Simulation summary

With vdW-DF2, we obtain for Y5LuRu4Ni2 (I4/mmm) a DOS within ~0.4 eV of EF of 0.526 states/eV per atom.

Calculations on NdZnAsO (P4/nmm) with EV93 yield a DOS within ~0.2 eV of EF of 1.259 states/eV per atom, a degree of spin polarisation around EF of 99.02 % and a maximum site-projected spin moment of 2.906 μB.

With HSE03+SOC, we obtain for a (001)-oriented surface of ReSeTe (F-43m, no. 216) (5.1 Å film) an E_vac − EF of 4.77 eV.

Calculations on a neutral Ba vacancy (V_Ba) (8-fold site) in Zr2Ba3O6 (I4/mmm, no. 139) (33-atom cell) with DFT (PBEsol) (remark: doubtful: the average over energy may be far from the value at the Fermi level itself, and can even change the other way) yield a DOS within ~0.4 eV of EF of 0.188 states/eV per atom.

With r2SCAN meta-GGA, we obtain for PbTaSeS (C2/m, no. 12) a mean separation ⟨d⟩ between selenium and its 3 closest neighbors of 2.590 Å and a mean separation ⟨d⟩ between sulfur and its 3 closest neighbors of 2.479 Å.

With HISS, we obtain for a (11-20)-oriented surface of Zn2MgN2 (P-3m1, no. 164) (6.6 Å film) an ionisation energy of 5.30 eV.

Calculations on a (11-20)-oriented surface of Ga3InLa4 (R-3m, no. 166) (5.3 Å film) with HSE12s yield a calculated bandgap of 0.00 eV.

Calculations on a Cd dopant on a Zn site (Cd_Zn) (site 3 of 4) in Zn6SSe5 (Pmm2, no. 25) (1 in 24) with DFT-LDA (remark: doubtful: it includes the strain energy of another functional's geometry) yield a substitution energy E_sub of 0.48 eV.

With MGGAC, we obtain for a (100)-oriented surface of Ru2Si (C2/m, no. 12) (14.6 Å film) a DOS within ~0.2 eV of EF of 0.696 states/eV per atom.

With DFT (PBEsol), we obtain for the (110) surface of ZrTiFe2 (P4/mmm) (6.4 Å film) a magnetic moment per atom of 0.26 μB/atom.

Calculations on a neutral Ni vacancy (V_Ni) in Ni2PtMo (I4/mmm, no. 139) (32-atom cell) with r2SCAN meta-GGA yield a DOS within ~0.4 eV of EF of 0.803 states/eV per atom.

With HSE06 hybrid DFT, we obtain for the (100) surface of In3GaAl2N6 (C2) (9.9 Å film) a calculated bandgap of 1.90 eV.

Calculations on the (110) surface of CaSc4Pd5 (P4/mmm) (7.0 Å film) with r2SCAN meta-GGA yield a DOS within ~0.2 eV of EF of 0.606 states/eV per atom.

Calculations on an As dopant on a P site (As_P) (8-fold site) in K2P3 (Fmmm, no. 69) (16.7% As) with HSE06 hybrid DFT yield a lattice constant a of 8.677 Å, a cell length b of 9.487 Å, a lattice parameter c of 14.52 Å, a doped-site bond distance d_avg, averaged over the 2 nearest neighbours of 2.280 Å and an atomic volume change ΔΩ/Ω0 of 2.153 %.

Calculations on a neutral Hf vacancy (V_Hf) (site 3 of 3) in ZrHf3C2N2 (P4mm, no. 99) (32-atom cell) with DFT-LDA yield a DOS within ~0.4 eV of EF of 0.177 states/eV per atom.

Calculations on a (110)-oriented surface of Sn2Mg (C2/m, no. 12) (12.3 Å film) with DFT-LDA yield an E_vac − EF of 3.87 eV.

Calculations on Ga2BP2As (I-4m2, no. 119) with r2SCAN meta-GGA yield a cell volume per atom of 17.9 Å3/atom.

With PET-OMat-S (machine-learned potential), we obtain for MoZr2Ge2 (P4/mbm, no. 127) a bulk modulus B of 147 GPa.

With r2SCAN meta-GGA, we obtain for Be substituting for Sn in ilmenite CdSnO3 (R-3) (1 in 8) a M_tot per cell of 2 μB and a maximum site-projected spin moment of 0.540 μB.

With r2SCAN+rVV10, we obtain for a neutral Pd vacancy (V_Pd) (site 2 of 2) in Pd2SeS3 (Pc, no. 7) (24-atom cell) a mean outward NN displacement Δr around the defect of 0.060 Å and a largest atomic shift in the host crystal of 0.247 Å.

Calculations on a Mg dopant on a Zn site (Mg_Zn) (site 1 of 4) in Zn6CoIr (Pmm2, no. 25) (1 in 24) with r2SCAN meta-GGA yield a DOS within ~0.4 eV of EF of 0.418 states/eV per atom.

With HSE06 hybrid DFT, we obtain for a (11-20)-oriented surface of FeNaO6I (P312, no. 149) (5.0 Å film) a magnetic moment per atom of 0.44 μB/atom.

Calculations on a Ta dopant on a Cu site (Ta_Cu) in Heusler AlCu2Ti (1 in 16) with rev-vdW-DF2 yield a DOS within ~0.4 eV of EF of 0.505 states/eV per atom.

Calculations on a neutral Pt vacancy in NbPtCu (P-6m2) (36-atom cell, from the pure elements) with r2SCAN meta-GGA (remark: doubtful) yield a formation energy E_f of 2.11 eV.